Crystal	Case	Method	Remark	Result
noncrystalline SiO2 surface with 4.1 OH per 100 Å²	etch step (*O)SiF3 + NH3(g) → *OH + SiF3(NH2)(g) (NH3 breaking the last Si-O back bond; once the site has reacted with 2 HF), Si site, reactant r(Si-F) = 1.56, 1.57, 1.57 Å and r(Si-O) = 1.60 Å, rupture of the 1.60 Å bond, A_cell = 1.45 nm²	transition-state theory on r2SCAN+rVV10	this method missed its lab check on barriers; a higher saddle may lie on the way; one patch of a glass that a learned potential made; one site of one small amorphous model; the surface is metastable, as it has a lower form	log10 of the elementary-step rate per free surface site in s⁻¹ from the gas at p = 1 Torr and T = 250 °C -6.2; log10 of the elementary-step rate per free surface site in s⁻¹ from the gas at p = 1 Torr and T = 600 °C -3.1; base-10 logarithm of the first-order rate constant in s⁻¹ for reaction of the adsorbed reactant at 25 °C -14.8; base-10 logarithm of the first-order rate constant in s⁻¹ for reaction of the adsorbed reactant at 250 °C -2.8; base-10 logarithm of the first-order rate constant in s⁻¹ for reaction of the adsorbed reactant at 600 °C 3.6
Si(111), with one Br on each top Si atom	etch step (*Si)3SiBr + HF(g) → (*Si)3SiF + HBr(g) (HF replacing Br), 1.15 nm² cell	transition-state theory on RPBE//r2SCAN+rVV10	r2SCAN+rVV10 missed its lab check on barriers; a higher saddle may lie on the way	log10 of the elementary-step rate per free surface site in s⁻¹ from the gas at p = 1 Torr and T = 25 °C -30.1; log10 of the elementary-step rate per free surface site in s⁻¹ from the gas at p = 1 Torr and T = 250 °C -16.1; log10 of the elementary-step rate per free surface site in s⁻¹ from the gas at p = 1 Torr and T = 600 °C -8.5
otherwise H-terminated Ge(001)-(2×1)	reaction Si4H10(g) → Si2H5* + Si2H5* (dissociative adsorption) at the two atoms of one dimer (bare Ge and bare Ge), 2.56 nm² surface cell	transition-state theory on r2SCAN+rVV10	this method missed its lab check on barriers	common logarithm of the barrier-crossing frequency per free site, in s⁻¹, from the gas at 1 Torr and 300 °C 1.7; common logarithm of the barrier-crossing frequency per free site, in s⁻¹, from the gas at 1 Torr and 400 °C 1.4; common logarithm of the barrier-crossing frequency per free site, in s⁻¹, from the gas at 1 Torr and 500 °C 1.3; log₁₀ of the first-order rate constant for reaction from the adsorbed state, in s⁻¹, at 300 °C 8.8; log₁₀ of the first-order rate constant for reaction from the adsorbed state, in s⁻¹, at 400 °C 9.3; log₁₀ of the first-order rate constant for reaction from the adsorbed state, in s⁻¹, at 500 °C 9.7
Si0.5Ge0.5(100), with OH on each dimer's Si and H on its Ge, on alternate sides of the row	etch step (*Ge)(*GeH)(*Si)Si(OH) + H2O(g) → (*Ge)(*GeH)Si(OH)2 + *SiH (H2O breaking the Si-Si back bond), at the Si that starts bonded to O at 1.66, Si at 2.36, Ge at 2.40 and Ge at 2.47 Å, whose 2.36 Å bond breaks, 1.22 nm² cell	transition-state theory on RPBE//r2SCAN+rVV10	r2SCAN+rVV10 missed its lab check on barriers; one random arrangement of the alloy	log10 of the elementary-step rate per free surface site in s⁻¹ from the gas at p = 1 Torr and T = 25 °C -24.3; log10 of the elementary-step rate per free surface site in s⁻¹ from the gas at p = 1 Torr and T = 250 °C -13.2; log10 of the elementary-step rate per free surface site in s⁻¹ from the gas at p = 1 Torr and T = 600 °C -7.2; base-10 logarithm of the first-order rate constant in s⁻¹ for reaction of the adsorbed reactant at 25 °C -16.7; base-10 logarithm of the first-order rate constant in s⁻¹ for reaction of the adsorbed reactant at 250 °C -4.3